crystal & system & functional & remark & electric quadrupole coupling constant C_Q of the O-17 nucleus [MHz] & ηQ \\
\hline
amorphous InGaZnO4 (a-InGaZnO4) & O atom (of a hydroxyl; neighbours Ga at 2.02 Å (which has 5 O), Zn at 2.02 Å (5 O), Ga at 2.08 Å (5 O); H at 0.970 Å; 0.97 Å from the defect) at interstitial H (charge +1; as a hydroxyl; nearest metals Ga at 2.4 Å, Ga at 2.7 Å, Zn at 2.7 Å, Ga at 2.8 Å and Ga at 3.2 Å) & HSE06 on r²SCAN geometries & such values missed their lab check; a learned potential made the glass; includes a lasting rearrangement of the glass & -6.34 & 0.10 \\